An O atom (bonded to 2 In and 1 Ga; 3.63 Å from the defect) at an O vacancy holding two H (charge 0; as two H on metals; the missing O was bonded to 1 In and 2 Ga; nearest metals Ga at 1.9 Å, Ga at 2.0 Å, In at 2.5 Å, In at 3.1 Å and In at 3.3 Å) in amorphous indium-gallium oxide (2:1 In:Ga) was studied in LAK on r2SCAN geometries (remark: such values missed their lab check; a learned potential made the glass), where its oxygen-17 quadrupolar coupling C_Q equals 5.38 MHz.
Within DFT-r2SCAN, an O atom (bonded to 2 In and 1 Zn at 1.94 to 2.15 Å) in amorphous indium-zinc oxide (2:1 In:Zn) (defect-free quenched configuration #3) (remark: such values missed their lab check; a learned potential made the glass) is found to have an oxygen-17 quadrupolar coupling C_Q of 4.03 MHz and an EFG asymmetry parameter η of 0.88.
An O atom (bonded to 3 In; 3.34 Å from the defect) at interstitial H (charge -1; as a hydroxyl; nearest metals In at 2.4 Å, In at 2.6 Å, In at 2.6 Å, In at 2.9 Å and In at 2.9 Å) in amorphous In2O3 was studied in LAK on r2SCAN geometries (remark: such values missed their lab check; a learned potential made the glass; it may ionize in a larger cell; metals trap two of the electrons, and in HSE06 such forms are almost never as stable as charge +1; includes a lasting rearrangement of the glass), where its oxygen-17 quadrupolar coupling C_Q equals 3.88 MHz.
An O atom (bonded to 1 Ga and 2 Zn at 1.81 to 1.99 Å) in amorphous Ga-Zn oxide (Ga:Zn = 1:1) (defect-free, quenched sample 6) was studied in HSE06 on r2SCAN geometries (remark: such values missed their lab check; a learned potential made the glass), where its oxygen-17 quadrupolar coupling C_Q equals 5.29 MHz.